{"compound": "La-Ni-Ir-Ga compound LaNiIrGa2", "space_group": "I-4m2, tetragonal", "method": "r2SCAN meta-GGA", "main component V_zz of the EFG tensor at La [×10²¹ V/m²]": -12.0, "asymmetry parameter η of the La EFG tensor": 0.00, "magnitude of the La quadrupole coupling constant [MHz]": 59.8, "highest-frequency La NQR line [MHz]": 12.8, "main component V_zz of the EFG tensor at Ni [×10²¹ V/m²]": -2.14, "asymmetry parameter η of the Ni EFG tensor": 0.00}
{"compound": "P1 S2 Te3 Y6", "space_group": "C2/m, monoclinic", "method": "r2SCAN+rVV10", "occupation n_4d per Y atom": 2.2, "occupation n_3p per P atom": 3.9, "E_F-referenced center of mass of the occupied P 3p partial DOS [eV]": -3.63, "occupation n_5s per Te atom": 1.6, "E_F-referenced center of mass of the occupied Te 5s partial DOS [eV]": -12.42, "occupation n_5p per Te atom": 4.6}
{"compound": "O13 P4 W1", "space_group": "P-1, triclinic", "method": "r2SCAN+rVV10", "elastic constant C24 [GPa]": 4.6, "elastic constant C25 [GPa]": -1.6, "elastic constant C26 [GPa]": -14.0, "elastic constant C34 [GPa]": -3.4, "elastic constant C35 [GPa]": -1.6, "elastic constant C36 [GPa]": -11.2}
{"compound": "Y3VO6", "space_group": "R-3", "method": "r2SCAN+U", "K/G": 6.20, "longitudinal sound velocity v_L [km s⁻¹]": 6.19, "transverse elastic wave velocity v_t [km s⁻¹]": 2.26, "mean sound speed [km s⁻¹]": 2.56, "T_Debye [K]": 320, "lower limit of lattice thermal conductivity [W/(m·K)]": 1.0}
{"compound": "Ba-Pt-Ag-Bi compound BaPtAgBi2", "space_group": "P4/nmm, tetragonal", "method": "r2SCAN+rVV10", "Ba 5d contribution to N(E_F) in states per eV per Ba atom": 0.21, "Pt 5d contribution to N(E_F) in states per eV per Pt atom": 0.24, "Ag 4d contribution to N(E_F) in states per eV per Ag atom": 0.047, "Bi 6s contribution to N(E_F) in states per eV per Bi atom": 0.021, "Bi 6p contribution to N(E_F) in states per eV per Bi atom": 0.35}
{"compound": "barium zinc germanide Ba3Zn3Ge2", "space_group": "Cmcm, orthorhombic", "method": "r2SCAN meta-GGA", "unscreened plasma energy of the conduction electrons [eV]": 1.77, "minimum unscreened plasma energy over polarizations [eV]": 1.29, "energy of the lowest-lying plasmon [eV]": 10.12, "total solar absorptance of an opaque surface [%]": 54, "luminous transmittance of a 10 nm thick film [%]": 34, "width of the energy range where the principal components of Re ε differ in sign [eV]": 0.00}
{"compound": "La-Mg-Cu compound La3Mg7Cu4", "space_group": "C2/m, monoclinic", "method": "r2SCAN meta-GGA", "elastic constant C11 [GPa]": 70.0, "elastic constant C12 [GPa]": 49.3, "elastic constant C13 [GPa]": 29.7, "elastic constant C22 [GPa]": 66.8, "elastic constant C23 [GPa]": 43.7, "elastic constant C33 [GPa]": 67.0}
{"compound": "As5 Ca8 Cl1", "space_group": "I-4, tetragonal", "method": "HSE06 hybrid DFT", "theoretical direct gap E_g^dir [eV]": 2.03, "theoretical E_g (with SOC) [eV]": 1.96}
{"compound": "lanthanum lutetium oxide LaLuO2", "space_group": "R-3m, rhombohedral", "method": "r2SCAN meta-GGA", "avg. Bader vol. (La) [Å³]": 22.9, "avg. Bader vol. (Lu) [Å³]": 12.1, "avg. Bader vol. (O) [Å³]": 12.6}
{"compound": "Ti-Ru-Al compound TiRu3Al2", "space_group": "P4/mmm, tetragonal", "system": "ruthenium-99 Mössbauer spectra", "method": "r2SCAN meta-GGA", "mean IS (vs. metallic Ru) [mm/s]": -0.26}
{"compound": "Ca-Ni-Ag compound Ca3NiAg", "space_group": "P2_1/m, monoclinic", "method": "r2SCAN meta-GGA", "minimum Ni–Ni interatomic distance [Å]": 2.30, "first-neighbor distance r(Ca–Ni) [Å]": 2.86, "first-neighbor distance r(Ca–Ag) [Å]": 3.09}
{"compound": "Zr2CrPt", "space_group": "P4/mmm", "method": "r2SCAN meta-GGA", "product of resistivity and electron mean free path along the least favourable axis [×10⁻¹⁶ Ω m²]": 15.0, "spin polarisation of the current [%]": -10}
{"compound": "zinc aluminum fluoride ZnAlF6", "space_group": "R-3, rhombohedral", "method": "r2SCAN meta-GGA", "net magnetization [μ_B/atom]": 0.12}
{"compound": "Fe-Pd-Pt compound Fe3PdPt2", "space_group": "Imma, orthorhombic", "method": "r2SCAN meta-GGA", "elastic constant C11 [GPa]": 264, "elastic constant C12 [GPa]": 161, "elastic constant C13 [GPa]": 181, "elastic constant C22 [GPa]": 298, "elastic constant C23 [GPa]": 164, "elastic constant C33 [GPa]": 266}
{"compound": "lithium yttrium selenide LiY5Se8", "space_group": "F-43m, cubic", "method": "HSE06 hybrid DFT", "theoretical direct gap E_g^dir [eV]": 2.78, "theoretical E_g (with SOC) [eV]": 2.65, "theoretical direct band gap with SOC [eV]": 2.65}
{"compound": "potassium manganese fluoride K3MnF6", "space_group": "P2_1/c, monoclinic", "method": "HSE06 hybrid DFT", "theoretical energy band gap [eV]": 3.58}
{"compound": "Pd-Cu-Ag compound PdCuAg", "space_group": "Cmcm, orthorhombic", "method": "r2SCAN meta-GGA", "unscreened plasma energy of the conduction electrons [eV]": 6.31, "minimum unscreened plasma energy over polarizations [eV]": 5.95, "quasi-static Q_LSPR (−ε_1/ε_2) at 633 nm": 0.46, "total solar absorptance of an opaque surface [%]": 34, "luminous transmittance of a 10 nm thick film [%]": 30, "width of the energy range where the principal components of Re ε differ in sign [eV]": 0.00}
{"compound": "Tl3HgNp3S8", "space_group": "P-1", "method": "r2SCAN+rVV10", "net spin moment μ_S from a spin-orbit calculation [μB per formula unit]": 9.60}
{"compound": "barium gold gallium antimonide Ba2Au4Ga3Sb", "space_group": "P-4m2, tetragonal", "system": "antimony-121 Mössbauer spectra", "method": "r2SCAN meta-GGA", "Sb isomer shift relative to InSb [mm/s]": -0.62, "Mössbauer quadrupole coupling of antimony [mm/s]": 5.55, "main component V_zz of the EFG tensor at Sb [×10²¹ V/m²]": -12.7, "asymmetry parameter η of the Sb EFG tensor": 0.00}
{"compound": "La-Ni-Bi compound LaNiBi", "space_group": "F-43m, cubic", "method": "r2SCAN shifted to the HSE06 gap with spin–orbit coupling", "static index of refraction (electronic only)": 4.24, "ion-clamped dielectric constant": 18.0, "index of refraction at 589 nm": 4.47, "direct absorption edge (α = 1 μm⁻¹) [eV]": 1.25, "theoretical E_onset − E_g [eV]": 0.80, "direct absorption edge (α = 10 μm⁻¹) [eV]": 1.42}
{"compound": "CsCuS", "space_group": "Pnma", "method": "r2SCAN+rVV10", "electron effective mass [m0]": 0.37}
{"compound": "calcium nickel germanide Ca2Ni12Ge7", "space_group": "P-6, hexagonal", "method": "r2SCAN meta-GGA", "plasma frequency [eV]": 2.42, "r.m.s. Fermi speed [×10⁵ m/s]": 2.12, "ρ_0 × λ [×10⁻¹⁶ Ω m²]": 19.9, "smallest intraband plasma frequency [eV]": 1.99, "largest principal plasma frequency [eV]": 3.11, "figure of merit ρλ along the optimal transport axis [×10⁻¹⁶ Ω m²]": 12.9}
{"compound": "Sr-Au-In compound Sr5AuIn4", "space_group": "P4/mmm, tetragonal", "method": "r2SCAN meta-GGA", "real part of the dielectric function at 633 nm": -7.9, "absorptive part ε_2 of the complex permittivity for 633 nm light": 9.3}
{"compound": "sodium uranium plutonium bromide Na2UPuBr8", "space_group": "P2/m, monoclinic", "method": "r2SCAN+U", "energy separation between the spin-up and spin-down valence band maxima [eV]": 2.18, "onset of opposite-spin states above the bottom of the conduction band [eV]": 1.75}